Crystal  Functional  Form. energy w.r.t. the atom in c-Si [eV]
silicon diffusion via Si⁰-Si²⁺-O at the model A SiO2/Si(001) interface (entry 20, Si-Si bond length 2.36 Å, Si-O-Si bond angle 139°)  HSE06 (VASP, on relaxed structures)  4.14